Simulation summary

SG4 predicts that SnSb6Te10 (R-3m) (remark: doubtful: it includes the strain energy of another functional's geometry) has a formation energy of -0.13 eV per atom.

revTPSS predicts that monoclinic V₃SnO₈ (P2, #3) (remark: doubtful: it includes the strain energy of another functional's geometry) has a formation energy of -2.12 eV per atom.

PBEsol predicts that Rb2Au6SnGe (R3m) has a formation energy of -0.18 eV per atom.

MS2 predicts that monoclinic Pb₂MgZnSe₄ (Pm, #6) (remark: doubtful: it includes the strain energy of another functional's geometry) has a formation energy of -0.63 eV per atom.

r2SCAN-L gives monoclinic Pt₂TaS₆ (C2/m, #12) (remark: doubtful: it includes the strain energy of another functional's geometry) a formation energy of -0.59 eV per atom.

HSE06 predicts that tetragonal SnPb₄S₂Te₃ (I4mm, #107) (remark: doubtful: it includes the strain energy of another functional's geometry) has a formation energy of -0.42 eV per atom.

MACE-MPA-0 (machine-learned potential) predicts that rhombohedral Sc₂Ge₃S₃Te₃ (R3m, #160) (remark: doubtful: it includes the strain energy of another functional's geometry) has a formation energy of -0.68 eV per atom.

LAK gives rhombohedral W₂Co₃Cu (R3̄m, #166) (remark: doubtful: it includes the strain energy of another functional's geometry) a formation energy of 0.17 eV per atom.

r²SCAN predicts that rhombohedral Ti₂CrN (R3m, #160) has a formation energy of -0.87 eV per atom.

SevenNet-l3i5 (machine-learned potential) gives monoclinic Pb₄Zn₂S₃Se₃ (C2/m, #12) a formation energy of -0.49 eV per atom.

MACE-MPA-0+D3(BJ) (machine-learned potential) predicts that triclinic AlSbSSe₃ (P1, #1) (remark: doubtful: it relaxed to a cell whose proportions differ from the given one's by over 8%) has a formation energy of -0.40 eV per atom.

PBEsol predicts that Au3Ag4Cu2Sn3 (P3m1) has a formation energy of 0.10 eV per atom.